DFT results

* Hf2Nb3WN6 (P3m1), neutral W vacancy, 48-atom cell, from the pure elements: PET-OMat-S (machine-learned potential) formation energy -1.00 eV
* FeSi-type RuSi (001) surface, 9.4 Å film: GGA-PBE (remark: doubtful: it includes the strain energy of another functional's geometry) specific surface energy 2.08 J m⁻²